## wolframite-type InVO4 [P2/c], As substituting for O (2-fold site), 1 in 16
HSE06 hybrid DFT results
calculated largest energy gap near the Fermi level: 1.997 eV
calculated energy of the lowest unoccupied state relative to the highest occupied state: 1.997 eV
total spin magnetic moment of the cell: 1 μ_B
largest local magnetic moment (spin contribution): 0.842 μ_B

## TaRu₅ [No. 15], neutral Ta_Ru defect (next to 10 Ru and 2 Ta), 36-atom simulation cell, Ru-rich chemical potentials
r2SCAN meta-GGA results
ΔEf: 0.1 eV

## Sc₅Co₂ [No. 15], (001) slab, 9.5 Å thick film
HSE06 hybrid DFT results
calculated band gap: 0.0 eV

## La₅PSb₄ [No. 139], (100) slab, 9.0 Å thick film
r2SCAN meta-GGA results
avg. NN distance rNN: 3.088 Å
film thickness (nucleus to nucleus): 7.321 Å
minimum atomic pair distance r_min: 2.912 Å

## NaHf2VF11 [C2/m], Cl substituting for F (site 1 of 5), 1 in 22
r2SCAN+D3(BJ) results
total spin magnetic moment of the cell: 6 μ_B
largest local magnetic moment (spin contribution): 2.423 μ_B

## lithium cadmium borate [No. 2], (001) slab, 5.5 Å thick film
rVV10 results
remark: doubtful: it includes the strain energy of another functional's geometry
surface energy: 0.5 J/m2

## AgAl [No. 227]
DFT-LDA results
DOS near EF (about ±0.2 eV): 0.290 states/eV per atom

## MgAuBiTe₃ [No. 11], Na_Mg defect, 1-in-4 replacement
MS0 results
remark: doubtful: it includes the strain energy of another functional's geometry
energy of substitution: -0.4 eV

## FeCoSi [No. 62], (010) slab, 5.6 Å thick film
vdW-DF2 results
DOS near EF (about ±0.2 eV): 0.932 states/eV per atom
spin polarisation near the Fermi level: -32.03 %
largest local magnetic moment (spin contribution): 2.247 μ_B

## AgTl₂CrCl₆ [No. 12], Mg_Tl defect, 1-in-8 replacement
SCAN0 results
total spin magnetic moment of the cell: 13 μ_B
largest local magnetic moment (spin contribution): 3.721 μ_B

## Pd₈GaTe₂ [No. 2], (010) slab, 12.0 Å thick film
DFT (PBEsol) results
vacuum work function: 4.7 eV

## Sr₂Pd₃AsP₂ [No. 71], neutral Sr_Pd defect (site 1 of 4), 32-atom supercell, referenced to the pure elements
r2SCAN meta-GGA results
ΔEf: 0.9 eV

## Ga2AlAs3 [C2221], Zn substituting for Ga (site 1 of 2), 1 in 8
r2SCAN meta-GGA results
calculated largest energy gap near the Fermi level: 1.404 eV
calculated energy of the lowest unoccupied state relative to the highest occupied state: 0.000 eV

## copper zinc silicon selenide [No. 31], In_Cu defect, 1-in-8 replacement
HSE06 hybrid DFT results
calculated largest energy gap near the Fermi level: 1.263 eV
calculated energy of the lowest unoccupied state relative to the highest occupied state: 1.263 eV
observed: undoped Cu2ZnSiSe4 (orthorhombic, wurtzite-derived, Pmn21): band gap 2.2 eV

## mercury indium sulfide [No. 141], neutral Sᵢ defect, 28-atom supercell, referenced to the pure elements
MACE-MPA-0 (machine-learned potential) results
ΔEf: 1.2 eV

## Pb₆S₅Se [No. 164], neutral V_Pb defect (site 3 of 3), 36-site supercell
DFT-LDA results
calculated largest energy gap near the Fermi level: 0.430 eV
calculated energy of the lowest unoccupied state relative to the highest occupied state: 0.000 eV